First-principles data

1. AgMgPO4 in P-1: r²SCAN mean atomic volume 11.6 Å^3/atom
2. Pd6Au2In intermetallic in C2/m: r²SCAN unscreened Drude plasma energy 4.34 eV, lowest unscreened intraband plasma energy over electric-field directions 3.90 eV, −Re(ε)/Im(ε) at a wavelength of 633 nm 0.52, solar energy absorption of an opaque layer 33 %, luminous transmittance T_lum for a 10 nm thin film 25 %, hyperbolic bandwidth 0.00 eV
3. V2MoCr intermetallic in R-3m: r²SCAN (remark: metallic, and in good metals electrons carry most of the heat) Pugh's ratio B/G 1.78, compressional wave velocity 5.81 km s⁻¹, shear wave velocity 3.30 km s⁻¹, mean sound speed 3.66 km s⁻¹, θ_D 457 K, amorphous limit of the lattice thermal conductivity 1.2 W/m·K
4. ZrCu7Al5 intermetallic in Imm2: r²SCAN density of states at the Fermi energy 0.26 per eV per atom
5. Tl2CrCl5 in P4/mmm: r2SCAN+U+rVV10 mean Cr spin moment together with the spin it induces in its surroundings 3 Bohr magnetons
6. LaV6Sn6 intermetallic in P6/mmm: r²SCAN E_f -0.27 eV per atom
7. CoNi12Ga3 intermetallic in P4/mmm: r²SCAN on-site magnetic moment m_Co 2.10 Bohr magnetons
8. potassium platinum neptunium sulfide (KPtNpS3) in Cmcm: r²SCAN minimum Pt–S interatomic distance 2.36 Å, minimum Np–S interatomic distance 2.73 Å, minimum K–S interatomic distance 3.25 Å
9. C18H22N4O8 in P-1: HSE calculated energy gap 2.77 eV
10. silver indium aluminum selenide (AgIn4AlSe8) in P-42m: r2SCAN+rVV10 ΔE_hull 12 meV/atom, E_coh per atom 3.47 eV per atom, ρ 5.26 g/cm^3
11. lanthanum tantalum iridium silicide (La2TaIr4Si3) in P-4m2: r²SCAN principal EFG component V_zz at the La site 7.61 ×10²¹ V/m², lanthanum electric field gradient (EFG) asymmetry parameter 0.31, magnitude of C_Q(La) 37.9 MHz, frequency of the uppermost La NQR line 8.05 MHz, principal EFG component V_zz at the Ta site 12.4 ×10²¹ V/m², tantalum electric field gradient (EFG) asymmetry parameter 0.00
12. calcium magnesium copper germanide (CaMg2Cu2Ge2) in R-3m: r²SCAN unscreened Drude plasma energy 3.83 eV, lowest unscreened intraband plasma energy over electric-field directions 3.04 eV, energy of the lowest-lying plasmon 1.03 eV, energy width of the transparent range above the plasmon 0.00 eV, solar energy absorption of an opaque layer 54 %, luminous transmittance T_lum for a 10 nm thin film 27 %
13. Heusler Co2FeSn: r²SCAN ⟨ε_2^inter⟩ (800–2500 nm) 6.6
14. magnesium nickel fluoride (MgNi2F6) in P-31m: r2SCAN+U electron occupation of the 3d subshell per nickel atom 8.1, normalized first moment of the occupied Ni 3d projected density of states about the VBM -1.53 eV, electron occupation of the 2p subshell per fluorine atom 5.8, normalized first moment of the occupied F 2p projected density of states about the VBM -2.99 eV
15. copper gallium chloride (CuGaCl4) in Pna2_1: r²SCAN elastic constant C11 20.1 GPa, elastic constant C12 7.4 GPa, elastic constant C13 3.7 GPa, elastic constant C22 11.0 GPa, elastic constant C23 3.7 GPa, elastic constant C33 28.0 GPa
16. Na8Sb2S in C2/m: r2SCAN+rVV10 shifted to the HSE06 gap refractive index for 589 nm light polarised parallel to the b-axis 2.91, RI at 589 nm (vibration direction 33° from a) 3.10, principal index of refraction at λ = 589 nm with vibration direction 11° from c 3.17